Simulation summary

When C3Ta2Ti2 (space group C2/m) (lattice parameters set to Cr2Ta2C3 values) is calculated with GGA-PBEsol, the density of states within about 0.2 eV of the Fermi level is 0.194 states/eV per atom.
When CLu3 (space group Immm) (lattice parameters set to Y3C values) is calculated with GGA-PBEsol, the density of states within about 0.2 eV of the Fermi level is 1.229 states/eV per atom and the mean Fermi velocity is 2.039 10⁵ m/s.
We ran GGA-PBEsol on O3Ru2 (space group R-3c) and found that its density of states within about 0.2 eV of the Fermi level is 0.643 states/eV per atom.
When ordered Sn0.5Ge0.5 (space group Pmna) (+2% [010] uniaxial strain, lateral dimensions fixed) is calculated with BLYP, the density of states within about 0.2 eV of the Fermi level is 0.104 states/eV per atom.
We ran optB88-vdW on MoNiTa2 (space group P4/mmm) and found that its density of states within about 0.2 eV of the Fermi level is 0.933 states/eV per atom and its mean Fermi velocity is 3.318 10⁵ m/s.
When As2BaCu2 (space group P4/nmm) (lattice parameters set to BaCu2Sb2 values) is calculated with OFR2, the density of states within about 0.2 eV of the Fermi level is 0.430 states/eV per atom.
When PdPtTi4 (space group P4/mmm) is calculated with AM05, the density of states within about 0.2 eV of the Fermi level is 0.604 states/eV per atom.
We ran optPBE-vdW on Pt3Sn (space group P6_3/mmc) and found that its density of states within about 0.2 eV of the Fermi level is 0.581 states/eV per atom.
When NV2Zn (space group R-3m) (lattice parameters set to Ti2ZnN values) is calculated with optB88-vdW, the density of states within about 0.2 eV of the Fermi level is 0.712 states/eV per atom and the mean Fermi velocity is 2.693 10⁵ m/s.
We ran r²SCAN on Be5Hf (space group P6/mmm) and found that its density of states within about 0.2 eV of the Fermi level is 0.231 states/eV per atom, its shear modulus (Hill average) is 126.0 GPa, its Young's modulus (Hill average) is 288.4 GPa, its elastic constant C11 is 271.6 GPa, its elastic constant C12 is 87.36 GPa and its elastic constant C13 is 51.39 GPa.
We ran r2SCAN+SOC on AgInSe2 (space group P3m1) and found that its density of states within about 0.2 eV of the Fermi level is 0.159 states/eV per atom.
When CdZr2 (space group P6_3/mmc) (lattice parameters set to Zr2In values) is calculated with vdW-DF-cx, the density of states within about 0.2 eV of the Fermi level is 1.514 states/eV per atom.
We ran LDA on GaNi3 (space group Pm-3m) and found that its density of states within about 0.2 eV of the Fermi level is 0.983 states/eV per atom, its mean Fermi velocity is 2.279 10⁵ m/s, its spin polarisation near the Fermi level is -39.85 % and its largest spin moment on one atom is 0.240 μB.
When Cu3Au-type CdPt3 is calculated with rSCAN (remark: doubtful), the density of states within about 0.2 eV of the Fermi level is 0.922 states/eV per atom and the mean Fermi velocity is 4.224 10⁵ m/s.
We ran LDA on ordered VW0.5Mo0.5 (space group Fm-3m) (at 3 GPa) and found that its density of states within about 0.2 eV of the Fermi level is 0.642 states/eV per atom and its mean Fermi velocity is 6.872 10⁵ m/s.
We ran BLYP on ordered Ti0.75Zr0.25 (space group Cmmm) (lattice parameters set to Sc3Zr values) and found that its density of states within about 0.2 eV of the Fermi level is 2.479 states/eV per atom, its mean Fermi velocity is 2.477 10⁵ m/s and its largest spin moment on one atom is 0.009 μB.